Calculated properties

DFT-PBEsol predicts that tetragonal Mg4Sc5Rh(101) in P4/mmm, no. 123 (9.6 Å film) has a surface energy per unit area of 1.32 J/m^2.
DFT-PBEsol gives theta-Al2Cu(101) (9.4 Å film) a surface energy per unit area of 1.32 J/m^2.